Simulation summary

Calculations on an O atom (bonded to 2 Ga and 2 Zn; 4.00 Å from the defect) at an O vacancy holding one H (charge -1; as H on metal; the missing O was bonded to 2 In, 1 Ga and 1 Zn; nearest metals Zn at 1.6 Å, Ga at 2.2 Å, In at 2.4 Å, Ga at 3.1 Å and In at 3.3 Å) in amorphous InGaZnO4 with LAK on r2SCAN geometries (remark: such values missed their lab check; a learned potential made the glass; metals trap two of the electrons, and in HSE06 such forms are almost never as stable as charge +1) yield a ¹⁷O quadrupolar coupling constant C_Q of -1.68 MHz.